When LaFe2BiO6 [R32] is calculated with DFT (PBEsol), the formation energy is -1.88 eV/atom. We ran SevenNet-0 (machine-learned potential) on Co4GeSi3 [Pmc21] and found that its formation energy is -0.48 eV/atom. When MoSeTe [R3m] is calculated with PET-OMat-S+D3(BJ) (machine-learned potential), the formation energy is -0.46 eV/atom. We ran r2SCAN+rVV10 on Al4C2Ge [R3m] (remark: doubtful: it includes the strain energy of another functional's geometry) and found that its formation energy is 0.10 eV/atom. When Li2WFe3O8 [Cc] is calculated with PBE+U, the formation energy is -1.99 eV/atom. When Ga6Te2Se3S [Cm] is calculated with r2SCAN+rVV10 (remark: doubtful: it includes the strain energy of another functional's geometry), the formation energy is -0.58 eV/atom. When FePd6Ag [P4/mmm] is calculated with PET-OMat-S (machine-learned potential), the formation energy is -0.08 eV/atom. When SnSi2O6 [C2] is calculated with r2SCAN meta-GGA (remark: doubtful: it includes the strain energy of another functional's geometry), the formation energy is -2.53 eV/atom. When BaPbTi2O6 [P4/mmm] is calculated with DFT (PBE), the formation energy is -2.69 eV/atom. When Sc4IrPtGa2 [R-3m] is calculated with AM05 (remark: doubtful: it includes the strain energy of another functional's geometry), the formation energy is -0.84 eV/atom. We ran r2SCAN meta-GGA on CoAl3 [P4/mmm] and found that its formation energy is -0.24 eV/atom. Measurements on CoAl3 (phase not stated) find a formation enthalpy of -36.4 kcal/mol (298 K). When gallium orthoniobate (GaNbO4) [Cmmm] is calculated with DFT (PBEsol), the formation energy is -2.41 eV/atom. We ran WC on NaCl-type vanadium monohydride and found that its formation energy is -0.23 eV/atom. When C5Ge2Si5 [Pmm2] is calculated with DFT (PBE), the formation energy is 0.46 eV/atom. When silicon(IV) oxide (SiO2) [Cmcm] is calculated with r2SCAN meta-GGA (remark: doubtful: it includes the strain energy of another functional's geometry), the formation energy is -2.91 eV/atom. Experimentally, SiO2 (low quartz (α-quartz), P3121) has a formation enthalpy of -910.9 kJ/mol (298 K). When PbSiGe2 [P3m1] is calculated with DFT (PBEsol) (remark: doubtful: it includes the strain energy of another functional's geometry), the formation energy is 0.25 eV/atom.